DFT results

When Na2S2O6 (P-31m) is calculated with DFT (r2SCAN), the EFG tensor eigenvalue Vzz for Na is -0.47 ×10²¹ V/m², the EFG asymmetry parameter η at the Na site is 0.00, the modulus of the sodium nuclear quadrupole coupling e²Qq/h is 1.18 MHz, the highest Na NQR frequency is 0.591 MHz, the EFG tensor eigenvalue Vzz for S is -1.06 ×10²¹ V/m² and the EFG asymmetry parameter η at the S site is 0.00.